Computed values

Calculations on a nearest-neighbor Zr_Hf–Va_O pair in m-HfO2 (charge +1, spin 1/2, on the O site with 3 Hf at a mean 2.08 Å, about C1 symmetry, nucleus: O with 3 Hf at 2.04 to 2.17 Å, 3.73 Å from the atom with the most spin) with DD-PBE0 on HSE06 geometries yield an isotropic hyperfine parameter a for ¹⁷O of -8.60 MHz, an electron–nuclear dipolar coupling constant T for ¹⁷O (A∥ = A_iso + 2T) of -1.61 MHz, a ¹⁷O quadrupolar coupling constant C_Q of 1.14 MHz and a net spin within the atom's Voronoi cell of 0.036 electrons.
With r2SCAN on HSE06 geometries, we obtain for a nearest-neighbor Cl_O–Si_Al pair in sapphire (Al2O3) (charge +1, spin 1/2, about C1 symmetry, nucleus: O with 3 Al at 1.81 to 1.92 Å, 2.46 Å from the atom with the most spin) (remark: this charge is never the stable one; in a test radical the isotropic part was over 25% off the all-electron value) an isotropic hyperfine parameter a for ¹⁷O of -51.2 MHz and an electron–nuclear dipolar coupling constant T for ¹⁷O (A∥ = A_iso + 2T) of -8.10 MHz.
Calculations on Ga on Zr's site next to Hf on Zr's site in monoclinic ZrO2 (P21/c) (charge 0, spin 1/2, about C1 symmetry, nucleus: O with 3 Zr at 2.05 to 2.21 Å, 2.72 Å from the atom with the most spin) with HSE06 (remark: a lower, rearranged state exists) yield an isotropic hyperfine parameter a for ¹⁷O of -10.4 MHz, an electron–nuclear dipolar coupling constant T for ¹⁷O (A∥ = A_iso + 2T) of -8.41 MHz, a net spin within the atom's Voronoi cell of 0.047 electrons, a net s-electron spin within the atom's projector augmented-wave sphere of 0.002 electrons and a N_p↑ − N_p↓ in the atom's PAW sphere of 0.043 electrons.